Computed values

HSE06 gives trigonal CsScCdI₆ (P312) an elastic constant C13 of 6.77 GPa, an elastic constant C33 of 10.28 GPa, an elastic constant C44 of 3.50 GPa, a ν_VRH of 0.326, a v_L (polycrystal) of 1.970 km s⁻¹ and a shear sound speed (polycrystalline) of 1.000 km s⁻¹.

PBEsol predicts that TiMo2Cr (P4/mmm) has an elastic constant C13 of 156.8 GPa, an elastic constant C33 of 325.9 GPa, an elastic constant C44 of 70.20 GPa, a ν_VRH of 0.340, a v_L (polycrystal) of 6.268 km s⁻¹ and a shear sound speed (polycrystalline) of 3.086 km s⁻¹.